We ran r2SCAN+rVV10 on rhombohedral Tl2RaO2 (No. 166) and found that its energy of formation is -1.44 eV per atom.
When cubic Ce3Tl (No. 221) is calculated with DFT (r2SCAN), the energy of formation is -0.27 eV per atom.
When monoclinic TlFe2Cl8 (No. 12) is calculated with r2SCAN+U+rVV10, the energy of formation is -0.95 eV per atom.
We ran DFT (r2SCAN) on orthorhombic AlAsO4 (No. 65) and found that its energy of formation is -2.16 eV per atom. When AlAsO4 (P3121) is measured, the formation enthalpy is -1431.1 kJ/mol (298.15 K).